According to r²SCAN, trigonal Cs3LaSb2O6 in P-3m1 has an electrons per atom (filled shells, Sb 5s) of 1.3, a band centre from the valence band top (filled shells, Sb 5s) of -6.24 eV, an electrons per atom (filled shells, Sb 5p) of 1.8, a band centre from the valence band top (filled shells, Sb 5p) of -2.79 eV, an electrons per atom (filled shells, O 2p) of 5.0 and a band centre from the valence band top (filled shells, O 2p) of -1.84 eV.